compound & symmetry & functional & theoretical density [g/cm³] & mean nearest-neighbor separation [Å] & a-axis length [Å] & length of lattice vector c [Å] & average distance from the Sr site to its 6 nearest neighbors [Å] \\
\hline
YSrB2O6 & R-3, No. 148 & DFT (r2SCAN) & 3.672 & 1.575 & 5.121 & 17.57 & 2.541 \\